First-principles data

Within r2SCAN meta-GGA, titanium mononitride [Fm-3m, No. 225] (under [111] uniaxial compressive stress) is found to have a distance between the Ti-N neighbours that the load stretches most (at 10% compressive strain) of 2.090 Å, a distance between the Ti-N neighbours that the load stretches most (at 12% compressive strain) of 2.088 Å, a distance between the Ti-N neighbours that the load stretches most (at 14% compressive strain) of 2.088 Å, a distance between the Ti-N neighbours that the load stretches most (at 16% compressive strain) of 2.089 Å, a distance between the Ti-N neighbours that the load stretches most (at 18% compressive strain) of 2.092 Å and a distance between the Ti-N neighbours that the load stretches most (at 19.3% compressive strain) of 2.096 Å.